Crystal; Space group; Case; Theory; Wire-grid extinction ratio at 365 nm [dB]; Wire-grid transmittance at 365 nm [%]
stannite-type CdCu₂GeTe₄; -; gap: G0W0, wavelength: 365, period: 100, width: 30, height: 150; Meep, on r2SCAN+rVV10 with the gap of G0W0 from r2SCAN; 24.4; 67
Cu₇Pd₆; I4/mmm; -; Meep, on r2SCAN; 21.2; 65
GaZnCuSe₃; C222₁; -; Meep, on r2SCAN+rVV10 with the gap of HSE06; 13.0; 76
spinel Fe₂GeO₄; -; -; Meep, on r2SCAN+U with the gap of HSE06; 0.8; 94